Crystal & Symmetry & Case & Method & Calculated bandgap energy [eV] \\
\hline
F2S2Zn3 & I-4m2, #119 & start: r²SCAN & GW (G0W0@r2SCAN) & 4.2 \\